Simulation summary

Q: What does HISS give for O vacancy in the vicinity of the a-InGaZnO4/a-SiO2 interface (5.5 Å into the amorphous SiO2 from interface 1, total charge +1, reaction: among the atoms of Si-H-Si, a step that breaks O-Si and Si-H and forms In-O, O-H and Si-Si) (remark: one path at one site in one model; not checked against measurements)?
A: The EFS − EIS is 1.79 eV.